First-principles data

Compound; Space group; Method; Result
MgB2O4; P21/c; DFT-HSE06; theoretical minimum direct energy gap 8.18 eV
ordered Sr0.5Ca0.5O2; C2; DFT-HSE06; theoretical minimum direct energy gap 5.60 eV
SrLa2BeO5; Pna21; DFT-HSE06; "theoretical minimum direct energy gap 5.55 eV; crystal density 6.36 g cm⁻³; energy relative to the most stable decomposition products -8 meV per atom"
Ag2CdGeTe4; I-4; DFT-HSE06; theoretical minimum direct energy gap 0.82 eV